- intermetallic HfFeGa₅ (space group P4/mmm), ε_[100] = -3.6%, uniaxial: hybrid DFT (HSE06) calculated bandgap 0.00 eV
- intermetallic Li₃Ga (space group Fm3̄m), -1.2% (110) biaxial strain: PET-OMat-S (machine-learned potential) (remark: without LO-TO splitting) highest optical phonon frequency at Γ 393 1/cm
- Ba5Sb2OTe (space group P4/mmm): MACE-MPA-0 (machine-learned potential) lowest ω_opt(Γ) (< 0 if imaginary) 30.48 1/cm
- ThNF (space group R-3m), +0.75% biaxial strain in the (0001) plane: DFT (r2SCAN) volume 15.8 Å3/atom
- ZrS2 (space group P63mc), +1.2% uniaxial strain along [0001]: MS-B86bl calculated bandgap 1.39 eV; vs lab value: unstrained ZrS2 (P-3m1): band gap 1.82 eV
- TaGeSi (space group I4mm): WC density of states within about 0.2 eV of the Fermi energy 0.280 states/eV per atom, ⟨v_F⟩ 7.693 10⁵ m/s
- AgAlSiTe₂Se₂ (space group C2): r²SCAN+D4 volume 27.5 Å3/atom
- Li₂AcAlSe₃S (space group Cm): SCAN0 calculated min. direct gap 4.365 eV